DFT results

With PET-MAD-S 1.6 (machine-learned potential), we obtain for Hg₄S₂SeTe (I4̄2m, No. 121) a min. optical phonon freq. at Γ (imag. as negative) of 25.79 cm-1. With MACE-MPA-0 (machine-learned potential), we obtain for Mo4CoGaS8 (F-43m) a min. optical phonon freq. at Γ (imag. as negative) of 98.34 cm-1.